Formula, Space group, Functional, Result
orthorhombic Cs2FeMg2Te4, Ibam, PBE, largest local moment 3.21 Bohr magnetons; spontaneous magnetization 0.00 T; energy advantage of parallel spin alignment over the best alternative arrangement -7 meV per magnetic atom
Ba3Zr2O7, I4/mmm, r2SCAN, crystallographic density Dx 6.08 g/cc; energy relative to competing phases -1 meV per atom; cohesive energy (E_coh) 6.59 eV per atom
tetragonal F4IKO, P4/n, r2SCAN, crystallographic density Dx 3.69 g/cc; energy relative to competing phases -36 meV per atom; cohesive energy (E_coh) 3.08 eV per atom
monoclinic AlCl3IK, P21/c, r2SCAN, total magnetic moment per atom 0.00 μB per atom